According to RPBE//rev-vdW-DF2, CCN* dissociation to C2* + N* at the (10-15) surface of ruthenium (remark: not checked against measurements) has a ΔE of reaction with adsorbates at infinite separation of -0.86 eV.

At the r2SCAN+rVV10//rev-vdW-DF2 level, Mo(CH2CHCHCH2)3* dissociation to Mo(CH2CHCHCH2)2(CH2CHCCH2)* + H* at the (110) surface of molybdenum (remark: this method puts whole depositions too far uphill) shows a ΔE of reaction with adsorbates at infinite separation of -0.71 eV.

At the optB88-vdW//rev-vdW-DF2 level, the formation of Al(N(CH3)2)Br* and N(CH3)2* from Al(N(CH3)2)2Br* on the Al3Ta(110) slab terminated by Al atoms (remark: this method puts whole depositions too far uphill) shows a ΔE of reaction with adsorbates at infinite separation of 0.39 eV.

According to HSE06-D3(BJ)//r2SCAN+rVV10, the reaction As (second layer) + Si (top layer) → As (top layer) + Si (second layer) (direct exchange between the top two layers; the two bonded atoms swap places directly, with no adatom or vacancy to help) on clean Si(001)-(2×1) under −1.5% biaxial strain (2.29 nm² slab cell) (remark: not checked against measurements; its electronic state is in doubt) has a reaction energy (ΔE_rxn) of -0.98 eV.

At the optB88-vdW//r2SCAN+rVV10 level, the reaction [C4H9O3P]H* + MoCl5 → [C4H9O3P]MoCl4* + HCl at a full inhibitor layer of butylphosphonic acid (bound by BuPO3H2 + OH* → PC4H10O3* + H2O; 0.7 per nm²) on methylated amorphous SiO2 as a model for SiOCH, with 2.8 Si–CH3 nm⁻² and 1.4 OH nm⁻² (lateral cell area: 1.45 nm²) (remark: not checked against measurements; a chelated product may be lower; one patch of a glass that a learned potential made; the slab may have a lower form) shows a reaction energy to the adsorbed products, relative to the separated reactants of -0.69 eV and a reaction energy including product desorption, relative to the separated reactants of -0.13 eV.

According to rev-vdW-DF2, the splitting of adsorbed Si3H8 into adsorbed SiH3SiH2SiH2 and one hydrogen adatom on Si-terminated CoSi2(111) with silicon predeposited at an areal density of 16.1 atoms/nm² (simulation cell of 1.12 nm² in the surface plane) (remark: not checked against measurements) has a ΔE of reaction with adsorbates at infinite separation of -0.93 eV.

At the rev-vdW-DF2//r2SCAN+rVV10 level, the reaction C (second layer) + Si (top layer) → C (top layer) + Si (second layer) (direct exchange between the top two layers; the two bonded atoms swap places directly, with no adatom or vacancy to help) on Cl-covered Si(001)-2×1, strained by +3.0% in its plane (2.51 nm² slab cell) (remark: not checked against measurements) shows a reaction energy (ΔE_rxn) of 1.09 eV.

At the HSE06-D3(BJ)//r2SCAN+rVV10 level, the reaction O-H* + O-Zr(C5H5)(NMe2)2* → (O)2Zr(C5H5)(NMe2)* + HNMe2 (later ligand exchange; following O-H* + ZrCp(NMe2)3 → O-Zr(C5H5)(NMe2)2* + HNMe2; the grafted Zr is bonded to one O and two OH of the surface) on OH-terminated α-Al2O3(0001) with a bridging-OH coverage of 15.3 per nm² (1.37 nm² slab cell) (remark: not checked against measurements) shows a reaction energy including product desorption of 0.19 eV, a reaction energy to separated products at the most favourable site found of -0.04 eV, a surface reaction energy excluding product desorption of -0.30 eV and an energy of desorption of the gaseous product of 0.49 eV.

According to RPBE//rev-vdW-DF2, Co(CH2CHCH2)(CO)3* → Co(CH2CHCH2)(CO)2* + CO* on Co/Si-terminated CoSi(100) (remark: this method puts whole depositions too far uphill) has a ΔE of reaction with adsorbates at infinite separation of -2.08 eV.

At the r2SCAN+rVV10 level, the ligand transfer F* + TiCl4 → Cl* + TiFCl3, which hands Cl to a top Hf atom (originally bonded to 5 F and 3 O) on m-HfO2(-111) fluorinated to 18.3 F per nm² (lateral cell area of 1.31 nm²) (remark: not checked against measurements; the ligand ends on another atom; the starting site has a lower form; the surface is metastable, as it has a lower form) shows a reaction energy at infinite separation of both reactants and products of 0.13 eV and a ΔE_des of the gaseous product of 0.52 eV.

At the optB88-vdW//r2SCAN+rVV10 level, the reaction O-H* + MoO2Cl2 → O-MoO2Cl* + HCl at a full inhibitor layer of butylphosphonic acid (bound by BuPO3H2 + OH* → PC4H10O3* + H2O; 3.4 per nm²) on a-TiO2 with a surface OH coverage of 4.1 per nm² (lateral cell area: 1.46 nm²) (remark: not checked against measurements; one patch of a glass that a learned potential made; the separated products may be too high) shows a reaction energy including product desorption, relative to the separated reactants of 1.84 eV.

According to rev-vdW-DF2, the reaction SiH4* → SiH3* + H* on Rh(111) precovered with 1.3 acac per nm² (1.57 nm² cell, acac: acetylacetonate) (remark: not checked against measurements; it may split as it lands; a bond is so stretched that an adsorbate may be little more than its pieces; an adsorbed state may be short-lived) has a ΔE of reaction with adsorbates at infinite separation of -2.52 eV.

At the ωB97M-V//r2SCAN+rVV10 level, the reaction CH3* + H* → CH4(g) (recombinative desorption) at two bonded surface atoms (Ga-CH3 and N-H) on otherwise clean GaN(10-10), strained by −3.0% in its plane (1.24 nm² cell) (remark: not checked against measurements) shows a reaction energy including product desorption of 1.85 eV, a surface reaction energy excluding product desorption of 1.55 eV and an energy of desorption of the gaseous product of 0.29 eV.

According to r2SCAN+rVV10//rev-vdW-DF2, the decomposition of chemisorbed or physisorbed CH3 to surface-bound CH2 and H on Al/Rh-terminated RhAl(110) (remark: not checked against measurements) has a ΔE of reaction with adsorbates at infinite separation of 0.29 eV.

According to rev-vdW-DF2, the reaction P2* → 2 P* on Al/Sc-terminated Al3Sc(111) (remark: not checked against measurements) has a ΔE of reaction with adsorbates at infinite separation of -0.55 eV.

At the RPBE//r2SCAN+rVV10 level, the ligand transfer F* + Al(CH3)3 → CH3* + AlF(CH3)2, which hands CH3 to a top Ga atom (originally bonded to 3 F and 2 O; already with 2 CH3 in place of as many F; already 2.8 Å from its original site) on surface-fluorinated β-Ga2O3(010), 11.6 F nm⁻² (lateral cell area of 1.37 nm²) (remark: not checked against measurements; a surface atom is also pulled from its site; other bonds change too; the surface is metastable, as it has a lower form) shows a reaction energy at infinite separation of both reactants and products of -0.39 eV and a ΔE_des of the gaseous product of -0.66 eV.

According to r2SCAN+rVV10//rev-vdW-DF2, c-[CCHCH(O)CHCHCH]* + O* → c-[CCH(O)CHCCHCH]* + OH* on W(110) (remark: not checked against measurements) has a ΔE of reaction with adsorbates at infinite separation of 1.51 eV.

According to rev-vdW-DF2//r2SCAN+rVV10, the reaction HfCp2Me2 → Hf(C5H5)2Me* + Me* (HfCp2Me2 = bis(cyclopentadienyl)dimethylhafnium) on bare Cu(111) slab (lateral cell area: 0.88 nm²) (remark: not checked against measurements) has a reaction energy to the adsorbed products, relative to the separated reactants of -0.49 eV.

At the optB88-vdW//rev-vdW-DF2 level, the reaction Al(CH3CH(CH2)CH3)2(acac)* → Al(CH3CH(CH2)CH3)2* + acac* on Al/Ni-terminated NiAl(110) (acac: acetylacetonate) (remark: this method puts whole depositions too far uphill) shows a ΔE of reaction with adsorbates at infinite separation of 0.33 eV.

At the optB88-vdW//rev-vdW-DF2 level, the reaction CH3CH2CH2* → CH3CHCH2* + H* on Co(0001) (remark: not checked against measurements) shows a ΔE of reaction with adsorbates at infinite separation of -0.33 eV.

According to r2SCAN+rVV10//rev-vdW-DF2, the reaction Pt(acac)2* → Pt(acac)* + acac* on Si-terminated PtSi(011) (axes b < a < c) (acac: acetylacetonate) (remark: this method puts whole depositions too far uphill) has a ΔE of reaction with adsorbates at infinite separation of -3.70 eV.

At the r2SCAN+rVV10//rev-vdW-DF2 level, SiHN(CH3)2(a) → N(CH3)2(a) + SiH(a) at the Si-terminated MoSi2(112) surface, tetragonal polymorph (remark: not checked against measurements; the surface itself rearranges) shows a ΔE of reaction with adsorbates at infinite separation of 0.00 eV.

At the HSE06-D3(BJ)//r2SCAN+rVV10 with a ωB97M-V cluster correction level, the etch step (*Si)2(*SiF)Si• + CF3I(g) → (*Si)2(*SiF)SiI + CF3(g) (the dangling bond taking I from CF3I) on Si(100)-(2×1), with one F on each dimer atom (1.18 nm² cell) (remark: not checked against measurements) shows an energy of reaction for infinitely separated reactants and products of -0.61 eV, an energy of the adsorbed products relative to the separated reactants of -0.71 eV and a desorption energy E_des of the volatile product of 0.09 eV.

According to HSE06-D3(BJ)//r2SCAN+rVV10, the reaction [C4H10O3P]H* + Hf(NMe2)4 → [C4H10O3P]Hf(NMe2)3* + HNMe2 (Hf(NMe2)4 = tetrakis(dimethylamido)hafnium) at a full inhibitor layer of butylphosphonic acid (bound by BuPO3H2 + OH* → PC4H10O3* + H2O; 4.5 per nm²) on hydroxylated monoclinic ZrO2 (-111) surface with a bridging OH density of 4.5 nm⁻² (lateral cell area: 1.33 nm²) (remark: not checked against measurements; a product has no bond to the surface, and might desorb; other bonds change too; the reference layer relaxed to a lower form; the separated products may be too high) has a reaction energy including product desorption, relative to the separated reactants of -0.82 eV.